First-principles data

| Crystal | Symmetry | Case | Functional | Remark | Result |
|---|---|---|---|---|---|
| aluminium nitride (AlN) | P63mc, No. 186 | ordered alloy formed by replacing 1 out of every 8 N atoms with Sb, wurtzite, charge-neutral Al8N7Sb supercell, space group P3m1, (10-10)[-12-10] shear, other stress components relaxed | r2SCAN | - | volume change (at 19.2% shear strain) -0.8 %; volume change (at 20.1% shear strain) -0.7 % |
| rutile germanium(IV) oxide | P42/mnm, No. 136 | nitrogen–fluorine defect pair (N_O–F_O), charge +1, spin 1/2, about C2v symmetry, nucleus: O with 3 Ge at 1.88 to 1.91 Å, 3.18 Å from the atom with the most spin, mean of 2 alike | r²SCAN on HSE06 geometries | in a test radical the isotropic part was over 25% off the all-electron value | isotropic ¹⁷O hyperfine coupling a 0.52 MHz; axial ¹⁷O hyperfine coupling b (A∥ = a + 2b) -0.74 MHz |
| InAlP2 in the P-4m2 structure with 3.12% substitution of Al by Mg (3.4×10²⁰ cm⁻³) | - | chemically ordered alloy, periodic neutral impurities, r2SCAN lattice of the undoped host, spin-orbit coupling neglected | r2SCAN | not checked against measurements | Fermi level below the valence band edge (undoped host with as many holes in jellium) 0.151 eV |
| am-Ga2O3 | - | O atom (of a hydroxyl; neighbours Ga at 1.88 Å (which has 4 O), Ga at 1.96 Å (6 O); H at 0.978 Å; 0.98 Å from the defect) at interstitial H (charge +1; as a hydroxyl; nearest metals Ga at 2.4 Å, Ga at 2.5 Å, Ga at 2.5 Å, Ga at 2.6 Å and Ga at 3.0 Å) | LAK with a full core hole on r²SCAN geometries | such values missed their lab check; a learned potential made the glass | shift of the onset of the O K-edge absorption (relative to the same atom without the defect) 2.27 eV; shift of the centroid of the O K-edge absorption (relative to the same atom without the defect) 0.93 eV |
| Nb on N's site in free-standing monolayer h-BN | - | - | HSE06 | the same atoms are lower as another defect; such sites, shapes and spins missed their lab check | net spin moment (charge +2) 2 μB; distance from the Nb atom to its nearest neighbour, B (charge +2) 2.11 Å; Bader charge of the Nb atom (charge +2) 1.08 e; net spin moment (charge +1) 1 μB; distance from the Nb atom to its nearest neighbour, B (charge +1) 2.07 Å; Bader charge of the Nb atom (charge +1) 0.85 e |
| monoclinic hafnium(IV) oxide | P21/c, No. 14 | phosphorus substitutional on oxygen (P_O), 4e site, 3 Hf + 1 O neighbors, mean distance 2.19 Å | r2SCAN | - | distance from the P atom to its nearest neighbour, O (charge +7) 1.52 Å; displacement of the P atom from the lattice site (charge +7) 2.51 Å |
| zinc-blende InP | F-43m | P on In's site next to P on In's site, charge +1, spin 1/2, about C1 symmetry, nucleus: In with 4 P at 2.54 to 2.61 Å, 6.35 Å from the atom with the most spin | DD-PBE0 on HSE06 geometries | this charge is never the stable one | net spin on the atom (in its Voronoi cell) 0.016 electrons |
| surface-hydroxylated m-ZrO2(-111) (4.5 OH_br/nm²) | - | C atom (bonded to 2 N, and to Zr of the surface) of intact adsorbed 1,3-dimethylimidazol-2-ylidene, at a coverage of 0.75/nm² | PBEsol ΔSCF on r²SCAN+rVV10 geometries | not checked against measurements; a bond of the surface opens | core-level C 1s binding-energy shift (relative to C bonded to 2 N in gaseous IMe) 0.30 eV |
| SiF3-N(SiH3)2 + H2O2 (O-O intact) in aqueous solution, Si-N bond cleavage (silicon nitride cluster model) | - | 3 additional explicit water molecules, 1 M etchant, associative mechanism, second alternative to the lowest pathway found | PBE0-D3(BJ)/SMD//B3LYP-D4 | this method missed its lab check; ωB97M-V's Si-N barriers are far below those from measured etch rates | Gibbs energy barrier at 25 °C (largest rise from the reactants or any minimum reached first) 56.4 kJ/mol |
| gaseous Fe(CO)3(N2) | - | name: tricarbonyl(dinitrogen)iron | binary-encounter-Bethe (BEB) theory on G0W0 levels//ωB97X-D3(BJ) | not checked against measurements | electron-impact ionization rate coefficient (Maxwellian electrons, kT = 2 eV) 5.9e-16 m³/s; electron-impact ionization rate coefficient (Maxwellian electrons, kT = 3 eV) 3.4e-15 m³/s; electron-impact ionization rate coefficient (Maxwellian electrons, kT = 5 eV) 1.9e-14 m³/s; electron-impact ionization rate coefficient (Maxwellian electrons, kT = 10 eV) 9.6e-14 m³/s |
| zinc-blende SiGe | - | manganese interstitial (Mn_i), an ordered alloy, charge +1, spin 2, about C3v symmetry, nucleus: Si with 4 Ge at 2.39 to 2.40 Å, 4.61 Å from the atom with the most spin, mean of 6 alike | HSE06 | - | net spin on the atom (in its Voronoi cell) 0.003 electrons; net s spin on the atom (in its PAW sphere) 0.001 electrons; net p spin on the atom (in its PAW sphere) 0.003 electrons |
| indium zinc oxide (amorphous, 2 In per 1 Zn) | - | Zn atom (bonded to 3 O; to 4 O without the defect; 2.40 Å from the defect) at an O vacancy with one H 2.8 Å away (charge -1; as H on metal; the missing O was bonded to 3 In; the metals nearest to the vacant site are In at 1.4 Å, Zn at 2.0 Å, Zn at 2.4 Å, In at 2.5 Å and Zn at 3.2 Å) | HSE06 on r²SCAN geometries | such values missed their lab check; a learned potential made the glass; the structure isn't a minimum in HSE06; it may ionize in a larger cell; metals trap two of the electrons, and in HSE06 such forms are almost never as stable as charge +1 | quadrupole coupling C_Q of ⁶⁷Zn 40.8 MHz |
| gallium zinc oxide (amorphous, 1 Ga per 1 Zn) | - | O atom (bonded to 1 Ga and 2 Zn at 1.79 to 1.89 Å), pristine, quenched model 8 | r²SCAN with semicore states | such values missed their lab check; a learned potential made the glass | quadrupole coupling C_Q of ¹⁷O 4.41 MHz |
| GaN(0001) with an overlayer of Al2SiO5 | - | O atom (bonded to 1 Si at 1.66 Å and 1 Al at 1.70 Å with an angle of 148°; 3.3 Å from the defect's centre; 1.2 Å into the amorphous Al2SiO5 from the interface at the N face (000-1) of GaN) at an N dangling bond (backed by three Ga) with O in place of the N (charge 0; 1.2 Å into the GaN from the interface at the N face (000-1) of GaN) in a stack | r²SCAN ΔSCF on HSE06 geometries | atoms' shifts narrowly missed their lab check; one small model of the interface | core-level O 1s binding-energy shift (relative to the mean line inside the amorphous Al2SiO5 without the defect) -0.89 eV |
| hexagonal molybdenum(IV) telluride | - | nitrogen interstitial (N_i) | HSE06 | a lower state may be missing; this method missed its lab check | transition level above valence band (+1/0) 0.37 eV; transition level below conduction band (+1/0) 0.84 eV |
| amorphous InGaZnO4 of low density (5.53 g/cm³) | - | Ga atom (bonded to 4 O; 3.92 Å from the defect) at an O vacancy (charge +2; the missing O was bonded to 1 In, 1 Ga and 2 Zn; nearest metals Zn at 1.5 Å, Ga at 2.3 Å, In at 2.4 Å, Ga at 3.2 Å and Zn at 3.3 Å) | r2SCAN | such values missed their lab check; a learned potential made the glass; the sign means little, as η is near 1 | quadrupole coupling C_Q of ⁷¹Ga 13.8 MHz; field-gradient asymmetry η 1 |
| reaction Ru(chd)(CO)3* → Ru(cyclo[CH2CHCHCHCHCH])(CO)3* + H* on Ru(10-15) precovered with 5.9 O per nm² | - | 1.69 nm² cell, chd: 1,3-cyclohexadiene | harmonic transition-state theory on r²SCAN+rVV10//rev-vdW-DF2 | the same calculation in rev-vdW-DF2 missed its lab check on clean surfaces' barriers; a ligand is bound by another atom than usual; the layer rearranges into a higher form than its reference, and a lower one may exist; an adsorbed state may be short-lived; the search may have missed a lower arrangement of the layer; may be too fast, as any rise to the separated fragments isn't counted | log10 of the forward rate constant in s⁻¹ (200 °C) 1.3; log10 of the forward rate constant in s⁻¹ (300 °C) 3.4; log10 of the forward rate constant in s⁻¹ (400 °C) 4.9 |
| Ni3Al | Pm-3m | L12 structure, in tension along [111], other stresses relaxed | PBEsol | - | transverse strain (perpendicular to the load and to [1-10], at 1% tensile strain) -0.2 %; transverse strain (perpendicular to the load and to [1-10], at 2.5% tensile strain) -0.5 %; transverse strain (perpendicular to the load and to [1-10], at 5% tensile strain) -0.9 %; transverse strain (perpendicular to the load and to [1-10], at 7.5% tensile strain) -1.2 %; transverse strain (perpendicular to the load and to [1-10], at 10% tensile strain) -1.6 % |
| near-interfacial V_O defect with one Se atom added, a-Al2O3 on a-InGaZnO4 | - | 0.2 Å from interface 1 on the amorphous InGaZnO4 side | r2SCAN | one site in one model; a metastable level in HSE06; the glass itself may hold the carrier; the passivant doesn't stay bonded at the defect; includes a wider rearrangement of the stack; its depth differs with its charge; the same calculation in HSE06 missed its lab check | transition level above valence band of amorphous InGaZnO4 (+5/+4) 0.16 eV |
| bare NiAl(110) | - | C atom (bonded to H and 2 C; one of 4 alike) of adsorbed MgCp2 (with a ligand detached from its metal), coverage 1.08 per nm² | PBEsol ΔSCF on r²SCAN+rVV10 geometries | not checked against measurements; partly dissociated, with a bond stretched by over 18% | core-level C 1s binding-energy shift (relative to C bonded to H, 2 C and Mg in gaseous MgCp2, after adding the adsorbate-free surface's work function) -1.28 eV |
| second intermediate in the aqueous cleavage of the Si-O bond of SiF3-OAl(OH)2(H2O) (a cluster model of a silicate of Al) by HF with H3O⁺ | - | 3 further explicit waters, etchant at 1 mol/L, its parts already together, associative path; at this point: adduct | ωB97M-V/SMD//B3LYP-D4 | - | Si-O Wiberg bond order (bond to the leaving group) 0.59; intrinsic atomic orbital charge on the central Si 2.07 e; intrinsic atomic orbital charge on the leaving O -0.83 e |
| TiO2 in the rutile structure with Ti partially replaced by Y and W (2 and 1, respectively, in 16 formula units) | - | most stable arrangement identified, P1 cell fully relaxed at 0 GPa | r²SCAN+rVV10 | not checked against measurements; the rutile cell can't hold a distortion that may lower it | largest displacement of O from its ideal site 0.39 Å |
| bare anatase TiO2(101) | - | ordered monolayer of the phosphonic acid C12H24F3O3P (R-PO(OH)2 → RPO3H* + H*, R = 12,12,12-trifluorododecyl, H* on a surface anion), 3.88 molecules per nm², 3 per cell | rev-vdW-DF2 | this kind of calculation missed its lab check; such tilts were far too large; protons moved, so the layer isn't quite the equation's product | mean tilt of the tails from the surface normal 46 degrees |
| wurtzite GaN | P63mc | Sn on Ga's site next to a vacancy of Ga, charge 0, spin 1, about Cs symmetry, nucleus: N with 3 Ga at 1.87 to 1.88 Å, 3.51 Å from the atom with the most spin | HSE06 | - | isotropic ¹⁴N hyperfine coupling a 3.46 MHz; axial ¹⁴N hyperfine coupling b (A∥ = a + 2b) 1.24 MHz; quadrupole coupling eQVzz/h of ¹⁴N -1.96 MHz; field-gradient asymmetry η 0.05; net spin on the atom (in its Voronoi cell) 0.049 electrons; net s spin on the atom (in its PAW sphere) 0.003 electrons |
| gaseous MnOBr | - | name: bromooxomanganese | binary-encounter-Bethe (BEB) theory on Hartree-Fock orbitals with an ωB97M-V threshold | not checked against measurements; its ionization threshold is unsure; spin-contaminated | total electron-impact ionization cross section at 12 eV 0.278 Å² |
| substitutional Sn on the Zr site in amorphous Cu50Zr50 | - | mean of the per-site values | r2SCAN | this method missed its lab check; a learned potential made the glass; only 1 site gave a value; sites were chosen for an easy hop of the host's atom | activation energy of the vacancy hop relative to Zr's own (barrier difference less binding) 0.12 eV |
| amorphous In2O3 | - | O atom (bonded to 4 In; 2.44 Å from the defect) at interstitial H (charge -1; as a hydroxyl; nearest metals In at 2.6 Å, In at 2.7 Å, In at 2.7 Å, In at 2.9 Å and In at 2.9 Å) | LAK on r²SCAN geometries | such values missed their lab check; a learned potential made the glass; metals trap two of the electrons, and in HSE06 such forms are almost never as stable as charge +1; includes a lasting rearrangement of the glass | quadrupole coupling C_Q of ¹⁷O 4.16 MHz |
| [Ce(C2H6O2)(H2O)6]³⁺(aq) | - | distorted square antiprismatic, doublet, ligand bound by 2 alcohol OH, protonated at coordinated alcohol O ×2; ligand, in any protonation state: ethylene glycol | ωB97M-V/SMD//B3LYP-D4 with no outer waters | - | intrinsic atomic orbital charge on Ce 1.58 e; intrinsic atomic orbital charge on the ethylene glycol ligand 0.35 e; mean intrinsic atomic orbital charge per water ligand 0.18 e; intrinsic atomic orbital charge on the most positive H 0.433 e; spin population on Ce 1.00 |
| magnesium monoxide (MgO) | - | zinc interstitial (Zn_i), in the lowest-energy configuration along its migration path | PBEsol | not checked against measurements | relaxation volume (charge 0) 30.7 Å³ |
| the reaction Al(CH3)3* → Al(CH3)2* + CH3* on Rh(100) | - | - | harmonic transition-state theory on rev-vdW-DF2 | this method missed its lab check on barriers; it probably has a faster way to split | log10 of the backward rate constant in s⁻¹ (300 °C, per site at unit coverages) 9.7; log10 of the reaction probability per collision from the gas (300 °C) 0.0 |
| N_O point defect close to the interface of amorphous Al2O3 on amorphous InGa3Zn2O8 | - | 0.7 Å into the amorphous Al2O3 from interface 1, at a site bonded to 3 Al, Fermi level at the VBM of amorphous InGa3Zn2O8, against N2 molecules and O2 molecules | HSE06 | one site in one model; includes a wider rearrangement of the stack; not converged with the cell's size; an unsure charge correction; not checked against measurements | formation energy (charge +5) -2.58 eV; formation energy (charge +4) -1.15 eV |
| Si–O bond scission in Si(OH)F2-OSiH3, a molecular model of SiO2, via acidic hydrolysis with H3O⁺ in water | - | 4 additional explicit H₂O, etchant at 1 mol L⁻¹, associative reaction path | r²SCAN-D4/SMD//B3LYP-D4 | this method missed its lab check; probably too high, as the hydronium must stay beside the bond | Gibbs energy of the product complex relative to the separated reactants (25 °C) 33.6 kJ/mol |